{"compound": "GeSi2", "space_group": "Cm", "system": "neutral V_{Si} (site 3 of 8), Ge-rich case, periodic cell with 36 atoms", "method": "PBEsol", "remark": "doubtful", "formation energy [eV]": 2.98}
{"compound": "gallium aluminum phosphide (GaAl2P3)", "space_group": "P3m1", "system": "neutral P_{Ga}, 24-atom supercell, elemental reference states", "method": "PBEsol", "formation energy [eV]": 2.50}
{"compound": "ScAl2GaO6", "space_group": "R3", "system": "neutral H interstitial, 40-atom cell, from the pure elements", "method": "r2SCAN", "formation energy [eV]": 3.60}
{"compound": "B2 CoAl", "space_group": "Pm-3m", "system": "neutral Co vacancy, 32-atom cell, Co-rich", "method": "r2SCAN", "formation energy [eV]": 1.37}
{"compound": "platinum palladium nickel silicide (PtPd2NiSi4)", "space_group": "Pm", "system": "neutral Pd_{Pt} (site 2 of 2), 32-atom supercell, elemental reference states", "method": "PET-OMAD-S (machine-learned potential)", "formation energy [eV]": 0.25}
{"compound": "Ge2Si3", "space_group": "Cm", "system": "neutral V_{Si} (site 3 of 6), Si-rich case, periodic cell with 30 atoms", "method": "PBEsol", "formation energy [eV]": 3.28}
{"compound": "Bi2O2Te", "space_group": "I4/mmm", "system": "neutral Te_{Bi}, 25-atom supercell, elemental reference states", "method": "PBE", "formation energy [eV]": 2.10}
{"compound": "silver tin selenide (AgSnSe2)", "space_group": "R-3m", "system": "neutral Ag_{Sn}, 28-atom supercell, elemental reference states", "method": "PBE", "formation energy [eV]": 1.17}
{"compound": "molybdenum vanadium rhenium sulfide (Mo2VReS8)", "space_group": "Pmm2", "system": "neutral v_{Mo} (site 2 of 2), 24-atom supercell, elemental reference states", "method": "LDA", "remark": "doubtful: it includes the strain energy of another functional's geometry", "formation energy [eV]": 6.00}
{"compound": "Ga3PAsSb", "space_group": "Imm2", "system": "neutral P_{Sb}, 30-atom supercell, elemental reference states", "method": "PBEsol", "formation energy [eV]": -0.69}
{"compound": "Al5GaNP2As3", "space_group": "Cm", "system": "neutral Ga interstitial, 36-atom cell, from the pure elements", "method": "PET-OMat-S (machine-learned potential)", "formation energy [eV]": 1.22}
{"compound": "Al2AsSb", "space_group": "P1", "system": "neutral Sb_{Al} (site 2 of 6), 24-atom supercell, elemental reference states", "method": "RPBE", "remark": "doubtful: it includes the strain energy of another functional's geometry", "formation energy [eV]": 2.15}
{"compound": "indium gallium magnesium oxide (InGaMgO4)", "space_group": "R3m", "system": "neutral V_{Mg}, 28-atom supercell, elemental reference states", "method": "PBE+D3", "remark": "doubtful: it includes the strain energy of another functional's geometry", "formation energy [eV]": 9.30}
{"compound": "Zr4CN3", "space_group": "Pmmm", "system": "neutral V_{N} (site 1 of 2), 32-atom supercell, elemental reference states", "method": "MACE-MPA-0 (machine-learned potential)", "formation energy [eV]": 3.24}
{"compound": "magnesium silver antimonide (MgAgSb)", "space_group": "I-4m2", "system": "neutral Ag_{Mg}, referenced to the elemental phases, 24 atoms per supercell, biaxial ε∥ = +1.2% in (001)", "method": "TPSS", "remark": "doubtful: it includes the strain energy of another functional's geometry", "formation energy [eV]": 0.93}
{"compound": "In3NPAs", "space_group": "P3m1", "system": "neutral V_{N}, 24-atom supercell, elemental reference states", "method": "r2SCAN", "formation energy [eV]": 0.28}
{"compound": "Zr2PtNiSn2 intermetallic", "space_group": "R3m", "system": "neutral Ni_{i}, 24-atom supercell, elemental reference states", "method": "PET-OMat-S (machine-learned potential)", "formation energy [eV]": 0.52}
{"compound": "scandium indium gallium nitride (ScInGaN3)", "space_group": "P3m1", "system": "neutral N_{i}, 24-atom supercell, elemental reference states", "method": "PBEsol", "formation energy [eV]": 2.96}
{"compound": "hexagonal La2O3", "system": "neutral V_{O} (6-fold site), O-rich case, periodic cell with 30 atoms", "method": "PBEsol", "formation energy [eV]": 6.43}
{"compound": "ZrSiS", "space_group": "P4/nmm", "system": "neutral V_{Si}, referenced to the elemental phases, 24 atoms per supercell, biaxial ε∥ = -2.4% in (001)", "method": "PBEsol", "formation energy [eV]": 2.12}
{"compound": "alpha-quartz GeO2", "space_group": "P3_121", "system": "neutral V_{Ge}, Ge-rich case, periodic cell with 27 atoms", "method": "LDA", "remark": "doubtful: it includes the strain energy of another functional's geometry", "formation energy [eV]": 11.88}
{"compound": "hafnium titanium nitride (HfTiN2)", "space_group": "P1", "system": "neutral V_{Ti} (site 1 of 3), 24-atom supercell, elemental reference states", "method": "LDA", "remark": "doubtful: it includes the strain energy of another functional's geometry", "formation energy [eV]": 3.59}
{"compound": "Si4Ge3Sn", "space_group": "Pmm2", "system": "neutral V_{Si} (site 3 of 4), 32-atom supercell, elemental reference states", "method": "PW91", "remark": "doubtful", "formation energy [eV]": 2.47}
{"compound": "cadmium telluride (CdTe)", "space_group": "P3m1", "system": "neutral V_{Cd}, Cd-rich case, periodic cell with 36 atoms", "method": "PBE", "remark": "doubtful: it includes the strain energy of another functional's geometry", "formation energy [eV]": 1.90}
{"compound": "In3Al3PAs5", "space_group": "P3m1", "system": "neutral As-on-In antisite (site 3 of 3), 36-atom cell, from the pure elements", "method": "PBE", "formation energy [eV]": 1.34}
{"compound": "wurtzite InN", "space_group": "P63mc", "system": "neutral In vacancy, 36-atom cell, In-rich", "method": "r2SCAN", "formation energy [eV]": 6.45}
{"compound": "SnSiO4", "space_group": "P-421m", "system": "neutral Sn-on-Si antisite, 24-atom cell, from the pure elements", "method": "SCAN", "remark": "doubtful: it includes the strain energy of another functional's geometry", "formation energy [eV]": 4.05}
{"compound": "Sn2Si3Ge5", "space_group": "Cm", "system": "neutral Si-on-Sn antisite (next to 4 Ge), 30-atom cell, from the pure elements", "method": "PBE+D3(BJ)", "remark": "doubtful: it includes the strain energy of another functional's geometry", "formation energy [eV]": -0.16}
{"compound": "Cs2Se", "space_group": "Pnma", "system": "neutral H interstitial, 24-atom cell, Cs-rich", "method": "MACE-MPA-0+D3(BJ) (machine-learned potential)", "formation energy [eV]": 1.04}
{"compound": "calcium fluoride (CaF2)", "space_group": "I4/mmm", "system": "neutral V_{Ca}, biaxially strained by +1% in the (001) plane, supercell of 24 atoms, calcium-rich", "method": "PBE+D4", "remark": "doubtful: it includes the strain energy of another functional's geometry", "formation energy [eV]": 13.75}
{"compound": "ZrSSe", "system": "neutral V_{S} (site 2 of 3) in a sheet, 24-atom supercell, elemental reference states", "method": "r2SCAN+D3(BJ)", "remark": "doubtful: it includes the strain energy of another functional's geometry", "formation energy [eV]": 3.55}
{"compound": "PbSnO2", "space_group": "I-4m2", "system": "neutral O vacancy (site 3 of 4), 32-atom cell, from the pure elements", "method": "r2SCAN+rVV10", "remark": "doubtful", "formation energy [eV]": 4.43}